Within r2SCAN meta-GGA, Ni₅Sb₂ [C2/m] is found to have a net spin moment of 0.00 μB per atom. Within r2SCAN+U, GeV₂O₆ [P-1] (remark: the magnetic order is undecided) is found to have a net spin moment of 0.22 μB per atom. Within r2SCAN meta-GGA, ZrSi₂O₆ [C2/c] is found to have a net spin moment of 0.00 μB per atom. Within r2SCAN meta-GGA, NbPt₆Ga [P4/mmm] is found to have a net spin moment of 0.00 μB per atom.